Simulation summary

When a sheet of HfTiS4 (space group C2/m) (1 layer) is calculated with SCAN+rVV10 (remark: doubtful: it includes the strain energy of another functional's geometry), the energy of formation is -1.63 eV per atom. We ran TM on cubic CuAuSn (space group No. 216) (remark: doubtful: it includes the strain energy of another functional's geometry) and found that its energy of formation is -0.04 eV per atom. When orthorhombic Cs3RbNi2Bi4 (space group No. 38) is calculated with PET-OMat-S+D3(BJ) (machine-learned potential), the energy of formation is -0.17 eV per atom. When triclinic CuAgAs2O4 (space group No. 1) is calculated with PBEsol, the energy of formation is -0.82 eV per atom. We ran PBEsol on monoclinic Cu4Zn2Ge2SeS3Te4 (space group No. 8) and found that its energy of formation is -0.24 eV per atom. We ran PET-MAD-S 1.6 (machine-learned potential) on YAuCuIn (space group F-43m) and found that its energy of formation is -0.56 eV per atom. When triclinic ZnCdAs2O7 (space group No. 1) is calculated with PBEsol, the energy of formation is -1.33 eV per atom. When rhombohedral V2Mo3 (space group No. 166) is calculated with r2SCAN-L (remark: doubtful: it includes the strain energy of another functional's geometry), the energy of formation is -0.13 eV per atom.